Simulation summary

Crystal; Space group; Theory; Colour parameter L*; CIELAB a*; CIE b*; C*
stibiopalladinite (Pd₅Sb₂); -; r²SCAN; 79; 2; 7; 7
BiCu₄Mg; F4̄3m; r²SCAN; 83; -1; 3; 3
Ca3Zn11; Immm; r²SCAN; 86; 1; 2; 2
Ga₂Sc₄O; P2₁/m; r²SCAN; 75; 3; 8; 8